DFT-PBEsol run on Zr4Al2CO (P-31m) finished: formation energy = -1.15 eV per atom
SevenNet-0 (machine-learned potential) run on CaMnS2 (R3m) (remark: not the ground state) finished: formation energy = -1.17 eV per atom
DFT-r2SCAN run on Mg2TlCd (No. 216) finished: formation energy = 0.08 eV per atom
DFT (LDA) run on Ti3Co3Ge2Si (No. 189) (remark: doubtful: it includes the strain energy of another functional's geometry) finished: formation energy = -0.72 eV per atom
PBE+U run on EuCo12B6 (No. 166) finished: formation energy = -0.29 eV per atom
PET-OMat-S (machine-learned potential) run on WZrRuN3 (No. 174) finished: formation energy = -0.21 eV per atom
DFT-PBEsol run on PdNi3GeSi3 (No. 6) finished: formation energy = -0.53 eV per atom
DFT-PBE run on Pt3Li3Sn2 (No. 25) finished: formation energy = -0.51 eV per atom
DFT-PBE run on ordered NiGe0.5Si0.5 (No. 123) finished: formation energy = -0.20 eV per atom
LAK run on triiron silicide (Fe3Si) (No. 221) (remark: doubtful) finished: formation energy = -0.10 eV per atom [expt.: Fe3Si (Fm-3m): formation enthalpy -94.1 kJ/mol (298 K)]
MACE-MPA-0+D3(BJ) (machine-learned potential) run on InNa2AgO2 (No. 107) finished: formation energy = -0.94 eV per atom
DFT (LDA) run on galena (PbS) (Fm-3m), started as R3m finished: formation energy = -0.62 eV per atom [expt.: formation enthalpy -100.4 kJ/mol (298 K)]